DFT results

[r2SCAN+rVV10//rev-vdW-DF2] reaction chd* → cyclo[CH2CHCHCHCHCH]* + H* on Al/Ru-terminated RuAl(110), chd: 1,3-cyclohexadiene (remark: not checked against measurements; the slab's lower magnetic state isn't used): reaction energy with each species adsorbed separately = -0.67 eV